Computed values

r2SCAN run on amorphous InGaZnO4, O atom (bonded to 3 Ga; 2.63 Å from the defect) at an O vacancy holding one H (charge +1; as H on metal; the missing O was bonded to 1 Ga and 2 Zn; nearest metals Ga at 1.7 Å, Zn at 2.2 Å, Zn at 2.3 Å, Ga at 3.2 Å and Ga at 3.4 Å) (remark: such values missed their lab check; a learned potential made the glass) finished: ¹⁷O quadrupolar coupling constant C_Q = 3.84 MHz, η (EFG) = 0.53
HSE06 on r²SCAN geometries run on amorphous phase of In-Ga-Zn-O with 4:2:3 cation stoichiometry, O atom (bonded to 3 In at 2.09 to 2.15 Å) (the higher in coupling of 2 such), pristine structure from quench run 3 (remark: such values missed their lab check; a learned potential made the glass) finished: ¹⁷O quadrupolar coupling constant C_Q = 5.81 MHz
r2SCAN run on amorphous In-Ga-Zn oxide (In:Ga:Zn = 2:1:1), O atom (bonded to 3 In; 3.68 Å from the defect) at an O vacancy (charge +2; the missing O was bonded to 2 In and 1 Zn; nearest metals In at 2.2 Å, Zn at 2.4 Å, In at 2.4 Å, In at 3.1 Å and Zn at 3.2 Å) (remark: such values missed their lab check; a learned potential made the glass) finished: ¹⁷O quadrupolar coupling constant C_Q = 5.62 MHz, η (EFG) = 0.64
HSE06 on r²SCAN geometries run on amorphous In-Ga-Zn oxide (In:Ga:Zn = 1:3:2), O atom (bonded to 2 In, 1 Ga and 1 Zn; 3.15 Å from the defect) at interstitial H (charge -1; as a hydroxyl; nearest metals Zn at 2.5 Å, In at 2.7 Å, Ga at 2.8 Å, In at 2.8 Å and In at 3.0 Å) (remark: such values missed their lab check; a learned potential made the glass; metals trap two of the electrons, and in HSE06 such forms are almost never as stable as charge +1; includes a lasting rearrangement of the glass) finished: ¹⁷O quadrupolar coupling constant C_Q = 3.87 MHz
LAK on r²SCAN geometries run on amorphous In2O3, O atom (bonded to 4 In; 3.69 Å from the defect) at interstitial H (charge +1; as a hydroxyl; nearest metals In at 2.6 Å, In at 2.6 Å, In at 2.8 Å, In at 2.8 Å and In at 3.5 Å) (remark: such values missed their lab check; a learned potential made the glass) finished: ¹⁷O quadrupolar coupling constant C_Q = 3.20 MHz
r²SCAN with semicore states run on amorphous phase of In-Ga-Zn-O with 2:1:2 cation stoichiometry, O atom (bonded to 3 In and 1 Ga at 2.08 to 2.25 Å), pristine structure from quench run 3 (remark: such values missed their lab check; a learned potential made the glass) finished: ¹⁷O quadrupolar coupling constant C_Q = 1.93 MHz
r²SCAN with semicore states run on amorphous phase of In-Ga-Zn-O with 3:1:2 cation stoichiometry, O atom (bonded to 2 In and 1 Ga at 1.84 to 2.18 Å), pristine structure from quench run 2 (remark: such values missed their lab check; a learned potential made the glass) finished: ¹⁷O quadrupolar coupling constant C_Q = 4.49 MHz
r2SCAN run on amorphous phase of In-Ga-Zn-O with 3:1:1 cation stoichiometry, O atom (bonded to 2 In, 1 Ga and 1 Zn; 3.67 Å from the defect) at interstitial H (charge -1; as a hydroxyl; nearest metals In at 2.5 Å, Zn at 2.7 Å, In at 2.7 Å, In at 2.8 Å and Zn at 3.1 Å) (remark: such values missed their lab check; a learned potential made the glass; it may ionize in a larger cell; metals trap two of the electrons, and in HSE06 such forms are almost never as stable as charge +1) finished: ¹⁷O quadrupolar coupling constant C_Q = 1.89 MHz, η (EFG) = 0.80